crystal & symmetry & system & method & result \\
\hline
YRh2Ga2 & - & (100) film, about 8 Å thick (on the ordered crystal's own axes), with Al for the outermost Ga & DFT-PBEsol & mean distance to the nearest neighbour 2.537 Å; height between the outermost atoms 7.205 Å; distance from a replaced site to the nearest atom of the rest of the film 2.402 Å \\
rhombohedral Sb4Te2S & R-3m & neutral V_S, 28-atom simulation cell & r2SCAN+D3(BJ) & mean outward shift of the defect site's first shell of neighbours -0.083 Å; largest shift of a host atom 0.103 Å \\